Calculated properties

When a surface Mo atom (bonded to 10 Mo, and to Si of the adsorbate; level with the adsorbate-free surface's top heavy atom; one of 4 alike) beside reacted SiCl2 (split into Si (on Mo) and 2 × Cl (on Mo)) on bare Mo(110) (coverage 0.89 per nm²) is calculated with r2SCAN on r2SCAN+rVV10 geometries (remark: other products may be lower), the Bader charge of Mo (ground state) is -0.04 e, the Bader charge of Mo (with the core hole, counting its charge) is -0.52 e and the range of the initial-state Mo 3d5/2 shifts over the like atoms (highest less lowest) is 0.25 eV.